Simulation summary

Within PBEsol, tetragonal GaO6Sr2Ta in I4/m, No. 87 is found to have an E_form of -2.89 eV atom⁻¹.

Within PBEsol, monoclinic AsBi3S3 in P21/m, No. 11 is found to have an E_form of -0.25 eV atom⁻¹.

tetragonal Li3Sc4Zn in P4/mmm, No. 123 was studied in LDA (remark: doubtful: it includes the strain energy of another functional's geometry), where its E_form equals 0.08 eV atom⁻¹.

Within PBEsol, hexagonal AlC2GeNb4 in P-6m2, No. 187 is found to have an E_form of -0.60 eV atom⁻¹.

Within LDA, BaBiPO6 in P312 is found to have an E_form of -2.11 eV atom⁻¹.

Within HSE06, BiAlF6 in R-3 (remark: doubtful: it includes the strain energy of another functional's geometry) is found to have an E_form of -3.07 eV atom⁻¹.

Within HSE06, rhombohedral As4Ga4NSb in R3m, No. 160 is found to have an E_form of -0.18 eV atom⁻¹.

monoclinic CaCuRuSi2 in C2, No. 5 was studied in r²SCAN, where its E_form equals -0.59 eV atom⁻¹.

Within SevenNet-0 (machine-learned potential), TiCu2Al in Fm-3m is found to have an E_form of -0.31 eV atom⁻¹.

rhombohedral Co2La2Pb in R-3m, No. 166 was studied in r²SCAN+rVV10, where its E_form equals 0.16 eV atom⁻¹.

CsScMnI6 in P312 was studied in MS1 (remark: doubtful: it includes the strain energy of another functional's geometry), where its E_form equals -1.29 eV atom⁻¹.

Within HSE06, rhombohedral SbSc2Se in R-3m, No. 166 (remark: doubtful: it includes the strain energy of another functional's geometry) is found to have an E_form of -1.43 eV atom⁻¹.

hexagonal C2GaV3 in P63/mmc, No. 194 was studied in PBEsol, where its E_form equals -0.61 eV atom⁻¹.

monoclinic Bi6LaY5 in C2/m, No. 12 was studied in BEEF-vdW (remark: doubtful: it includes the strain energy of another functional's geometry), where its E_form equals -0.87 eV atom⁻¹.

Within HSE06, MgPtF6 in P-31c (remark: doubtful: it includes the strain energy of another functional's geometry) is found to have an E_form of -2.31 eV atom⁻¹.

orthorhombic GeNi2Pt3Si4 in Amm2, No. 38 was studied in SevenNet-0 (machine-learned potential) (remark: doubtful: it relaxed to a cell whose proportions differ from the given one's by over 8%), where its E_form equals -0.45 eV atom⁻¹.

Within HSE06, CdZn4O5 in I4/mmm is found to have an E_form of -1.30 eV atom⁻¹.

MgZrS2 in P63/mmc was studied in HSE06, where its E_form equals -1.63 eV atom⁻¹.

Within r²SCAN+D3(BJ), monoclinic SSe6TeV4 in Cm, No. 8 is found to have an E_form of -0.81 eV atom⁻¹.

Within PET-OMAD-S (machine-learned potential), NaHg in Cmcm is found to have an E_form of -0.25 eV atom⁻¹. Experiment gives it a formation enthalpy of -42.6 kJ/mol (298 K).

rhombohedral Ni2S3 in R-3, No. 148 was studied in PBEsol, where its E_form equals -0.39 eV atom⁻¹.

Within HSE06+D3(BJ), HfZrTaTe6 in R3 (remark: doubtful: it includes the strain energy of another functional's geometry) is found to have an E_form of -0.76 eV atom⁻¹.

rhombohedral AgI6MnSnTl in R3, No. 146 was studied in WC (remark: doubtful: it includes the strain energy of another functional's geometry), where its E_form equals -0.51 eV atom⁻¹.

tetragonal BaMnO4Sr in I4mm, No. 107 was studied in r²SCAN, where its E_form equals -2.71 eV atom⁻¹.